RPBE predicts that a single Cu adatom on Ir(111) with both in-plane lattice constants reduced by 1.5% (remark: the same calculation in r2SCAN+rVV10 missed its lab check on metal adatoms) has an adsorption energy from the free atom (negative if bound) of -2.717 eV. r2SCAN+rVV10 predicts that the reaction Si-O + HF → Si-F + H-O of one molecule with one Si-O bond in amorphous phase of Zn2SiO4 (at one 1.63 Å bond picked as typical, with the attacked Si bonded to 4 O, and the leaving O to 1 Si and 2 Zn at angles of 122° and 129° to the bond, with the molecule beside it, before it reacts) (remark: a learned potential made the glass; other bonds change too; the molecule is no longer intact at the start) has a distance from the attacked Si to the leaving O of 1.82 Å, a distance from the attacked Si to the molecule's F of 1.78 Å, a distance from the molecule's F to the transferred H of 1.85 Å and a distance from the leaving O to the transferred H of 0.98 Å.